DFT results

formula, symmetry, method, result
In3RbS4, No. 97, r²SCAN+rVV10, total magnetic moment per atom 0.0 Bohr magnetons per atom
IrPSe, No. 198, HSE06, calculated E_g^dir 2.69 eV
BaCu5O8Sr, No. 47, r2SCAN, total magnetic moment per atom 0.0 Bohr magnetons per atom
BF6K3, No. 87, r²SCAN0, calculated bandgap energy 10.2 eV
Rb2S2TeTi, No. 12, HSEsol, volume 32 Å^3/atom
Li2Mo2O7, No. 5, r2SCAN, modulus of rigidity 7 GPa; E 17 GPa
ClH3LiN, No. 36, DD-RSH-CAM, offset of the lowest direct gap above the band gap calculated with DD-RSH-CAM 0.00 eV
GdMgNiSn, No. 216, PBE, formation energy from the elements -0.3 eV per atom
CsF12Ni4, No. 146, r²SCAN+U, calculated bandgap energy 1.1 eV
HO2Y, No. 6, r²SCAN+rVV10, "electron effective mass in the lightest direction 0.42 m_e; heaviest principal electron mass 0.58 m_e; electron effective mass for density of states calculations 0.49 m_e; energy of the next band above the CBM at the same k-point, relative to the CBM 0.53 eV; smallest vertical gap to the next band up among states near the conduction band edge 0.43 eV; m_h* along the lightest direction 0.93 m_e"
AlBeN2Ni, No. 160, PBE, volume 10 Å^3/atom
Eu2S4Sn, No. 40, PBE, total magnetic moment per atom 2.0 Bohr magnetons per atom
Be4GaNTe4, I-4, r2SCAN, theoretical density 5.27 g/cm3; signed distance to the hull of all other phases (positive above) 151 meV/atom; cohesion energy 3.68 eV per atom
C2N2S, No. 42, r²SCAN+D4, formation energy from the elements 0.7 eV per atom
Ba2NO3Ta, No. 63, r2SCAN, electronic part of the relative permittivity (ε_el) 5.32; lowest zone-center optical phonon frequency -58 cm⁻¹; highest phonon frequency at Γ with the non-analytical term correction 951 cm⁻¹
AgBaP, No. 109, r²SCAN+rVV10, bulk modulus K 59 GPa
La2MnVO6, P21/c, PBE, total magnetic moment per atom 0.0 Bohr magnetons per atom
Be4Ni2Zr, No. 136, r2SCAN, theoretical density 5.38 g/cm3; cohesion energy 4.62 eV per atom; density of states at the Fermi level 0.361 per eV per atom
BGaMgO4, No. 82, r2SCAN, volume 11 Å^3/atom
Co2FO4P, No. 141, r²SCAN+rVV10, maximum on-site magnetic moment 2.58 Bohr magnetons; saturation magnetization 0.00 T; energy by which FM order is favored over the best competing order -20.7 meV per magnetic atom
NaO8VW2, No. 3, r²SCAN+U, formation energy from the elements -2.3 eV per atom
MnTeO2F4, P-1, r²SCAN+U, formation energy from the elements -2.0 eV per atom
YbVO4, F-43m, r2SCAN, formation energy from the elements -2.8 eV per atom
GaP2Rb3, No. 71, HSE06, calculated bandgap energy 1.4 eV
BaF4Sr, No. 123, r2SCAN, bulk modulus K 67 GPa
AgHgTe2Tl, No. 36, an optimally tuned hybrid with spin-orbit coupling, calculated bandgap energy 1.3 eV
BeBrF, C2221, r²SCAN+rVV10, calculated bandgap energy 6.2 eV
CaMgP2Se6, P-1, r²SCAN+rVV10, theoretical density 4.20 g/cm3; cohesion energy 3.57 eV per atom
Fe4Ge3Ni2Si3Y3, No. 44, r2SCAN, formation energy from the elements -0.6 eV per atom
GeMn2Ru, No. 216, r2SCAN, maximum on-site magnetic moment 3.52 Bohr magnetons; saturation magnetization 0.00 T; abs((N_↑ − N_↓)/(N_↑ + N_↓)) at E_F 0.0 %; energy by which FM order is favored over the best competing order -113 meV per magnetic atom
Na4O5W, No. 15, PBE, total magnetic moment per atom 0.0 Bohr magnetons per atom
Ir2MgZr, No. 225, r2SCAN, bulk modulus K 194 GPa